{"formula": "TlSc2PS2", "sg": "P-3m1", "xc": "r2SCAN meta-GGA", "shear elastic modulus [GPa]": 41, "Young's modulus E [GPa]": 102}
{"formula": "KNa₃Ta₄Si₈O₂₈", "sg": "P1", "xc": "r2SCAN meta-GGA", "shear elastic modulus [GPa]": 54, "Young's modulus E [GPa]": 130}
{"formula": "Hf3Ti2PbB8", "sg": "P-6m2", "xc": "r2SCAN meta-GGA", "shear elastic modulus [GPa]": 171, "Young's modulus E [GPa]": 402}
{"formula": "cobalt oxide (Co₇O₈)", "sg": "P1", "xc": "r2SCAN+U", "shear elastic modulus [GPa]": 30, "Young's modulus E [GPa]": 81}